Computed values

Task: estimate the PBEsol on HSE06 geometries result for a Ni-on-Ti substitution in rutile (titanium(IV) oxide) (charge -2, spin 1, about D2h symmetry, nucleus: Ti with 6 O at 1.87 to 2.00 Å, 3.54 Å from the atom with the most spin, mean of 4 alike) (remark: hardly checked against measurements for such a metal).
Answer: ⁴⁷Ti isotropic hyperfine coupling constant 0.49 MHz and dipolar hyperfine constant T for ⁴⁷Ti (A∥ = a_iso + 2T) 0.25 MHz

Task: estimate the r2SCAN on HSE06 geometries result for Mg on Si's site next to Ti on Si's site in β-Si3N4 (P63/m) (charge -1, spin 1/2, about C1 symmetry, nucleus: Ti with 4 N at 1.77 to 1.91 Å, part of the defect, 4.59 Å from the atom with the most spin) (remark: transition-metal guests' couplings missed their lab check; in a test radical the isotropic part was over 25% off the all-electron value).
Answer: ⁴⁷Ti isotropic hyperfine coupling constant 0.16 MHz and dipolar hyperfine constant T for ⁴⁷Ti (A∥ = a_iso + 2T) -0.03 MHz

Q: What does PBEsol on HSE06 geometries give for a N-on-O substitution complexed with a Ti-on-Hf substitution in HfZrO₄ (hafnium zirconate) (Pc, monoclinic) (polar orthorhombic phase, Hf and Zr in alternate (001) planes, charge 0, spin 1/2, on the O site with 2 Hf and 1 Zr at a mean 2.11 Å, about C1 symmetry, nucleus: Ti with 1 N at 1.94 Å and 6 O at 2.02 to 2.32 Å, part of the defect, 1.94 Å from the atom with the most spin) (remark: transition-metal guests' couplings missed their lab check; this charge is never the stable one)?
A: The ⁴⁷Ti isotropic hyperfine coupling constant is 3.47 MHz and the dipolar hyperfine constant T for ⁴⁷Ti (A∥ = a_iso + 2T) is -0.47 MHz.

Task: estimate the r2SCAN on HSE06 geometries result for a Li-on-Ga substitution complexed with a Ti-on-Ga substitution in beta-gallium sesquioxide (C2/m, monoclinic) (charge +2, spin 3/2, on the Ga site with 4 O at a mean 1.84 Å and the Ga site with 6 O at a mean 2.00 Å, about Cs symmetry, nucleus: Ti with 6 O at 1.88 to 2.13 Å, part of the defect, 3.65 Å from the atom with the most spin) (remark: transition-metal guests' couplings missed their lab check; the ground state is unsure; in a test radical the isotropic part was over 25% off the all-electron value).
Answer: ⁴⁷Ti isotropic hyperfine coupling constant 0.07 MHz and dipolar hyperfine constant T for ⁴⁷Ti (A∥ = a_iso + 2T) -0.04 MHz

Q: What does r2SCAN on HSE06 geometries give for a La-on-Zr substitution complexed with a Ti-on-Zr substitution in monoclinic zirconium(IV) oxide (charge 0, spin 1/2, about C1 symmetry, nucleus: Ti with 6 O at 1.85 to 2.14 Å, part of the defect, 2.89 Å from the atom with the most spin) (remark: transition-metal guests' couplings missed their lab check; a lower, rearranged state exists; in a test radical the isotropic part was over 25% off the all-electron value)?
A: The ⁴⁷Ti isotropic hyperfine coupling constant is 2.43 MHz and the dipolar hyperfine constant T for ⁴⁷Ti (A∥ = a_iso + 2T) is -0.17 MHz.

Q: What does PBEsol on HSE06 geometries give for a Ti-on-Y substitution in C-type yttrium sesquioxide (charge +2, spin 1/2, on the Y site with 6 O at a mean 2.28 Å, about C1 symmetry, nucleus: Ti with 5 O at 1.85 to 2.13 Å, part of the defect, 2.93 Å from the atom with the most spin) (remark: transition-metal guests' couplings missed their lab check)?
A: The ⁴⁷Ti isotropic hyperfine coupling constant is 0.49 MHz and the dipolar hyperfine constant T for ⁴⁷Ti (A∥ = a_iso + 2T) is 0.06 MHz.

Q: What does r2SCAN on HSE06 geometries give for Mg on Hf's site next to Ti on Hf's site in HfO2 (Pca21) (charge -1, spin 1/2, about C1 symmetry, nucleus: Ti with 7 O at 1.78 to 2.52 Å, part of the defect, 3.53 Å from the atom with the most spin) (remark: transition-metal guests' couplings missed their lab check; this charge is never the stable one; the electron may be partly the host's own; in a test radical the isotropic part was over 25% off the all-electron value)?
A: The ⁴⁷Ti isotropic hyperfine coupling constant is 0.09 MHz and the dipolar hyperfine constant T for ⁴⁷Ti (A∥ = a_iso + 2T) is -0.08 MHz.

Q: What does DD-PBE0 on HSE06 geometries give for Mg on Si's site next to Ti on Si's site in 4H-SiC (P63mc) (4H polytype, charge 0, spin 1, on the quasi-cubic site of Si and the quasi-cubic site of Si, about C1 symmetry, nucleus: Ti with 4 C at 1.91 to 2.03 Å, part of the defect, 4.98 Å from the atom with the most spin) (remark: transition-metal guests' couplings missed their lab check; the ground state is unsure; much of the isotropic part may be the PAW potential's error; the orbital term is left out, and may be large)?
A: The ⁴⁷Ti isotropic hyperfine coupling constant is 0.60 MHz.

Task: estimate the r2SCAN on HSE06 geometries result for a Hf-on-Al substitution complexed with a Ti-on-Al substitution in AlN (aluminium nitride) (charge -1, spin 3/2, about C1 symmetry, nucleus: Ti with 4 N at 2.07 to 2.18 Å, part of the defect and with the most spin) (remark: transition-metal guests' couplings missed their lab check; the ground state is unsure; much of the isotropic part may be the PAW potential's error; the orbital term is left out, and may be large; in a test radical the isotropic part was over 25% off the all-electron value).
Answer: ⁴⁷Ti isotropic hyperfine coupling constant -10.2 MHz

Task: estimate the PBEsol on HSE06 geometries result for a F-on-O substitution complexed with a Ti-on-Mg substitution in MgO (magnesium monoxide) (charge 0, spin 3/2, about Cs symmetry, nucleus: Ti with 5 O at 2.22 to 2.23 Å and 1 F at 2.28 Å, part of the defect and with the most spin) (remark: transition-metal guests' couplings missed their lab check; much of the isotropic part may be the PAW potential's error; the orbital term is left out, and may be large).
Answer: ⁴⁷Ti isotropic hyperfine coupling constant 10.2 MHz

Task: estimate the PBEsol on HSE06 geometries result for interstitial Ti in zinc-blende GaAs (F-43m) (charge +1, spin 3/2, about Td symmetry, nucleus: Ti with 4 Ga at 2.63 Å and 6 As at 2.85 Å, part of the defect and with the most spin) (remark: transition-metal guests' couplings missed their lab check; much of the isotropic part may be the PAW potential's error; the orbital term is left out, and may be large).
Answer: ⁴⁷Ti isotropic hyperfine coupling constant 14.4 MHz